{"compound": "In3BN3P", "space_group": "#156", "system": "+2% (11-20) biaxial strain, out-of-plane dimension fixed", "method": "DFT (r2SCAN)", "average distance from each atom to its closest neighbor [Å]": 2.013, "shortest center-to-vertex distance in the In coordination polyhedron [Å]": 2.168, "longest In bond length in the first coordination shell [Å]": 2.181}
{"compound": "Ag2CoAl3", "space_group": "P4/mmm", "method": "DFT-PBEsol", "lowest Γ-point phonon frequency excluding acoustic modes (imaginary reported as negative) [1/cm]": 67.46}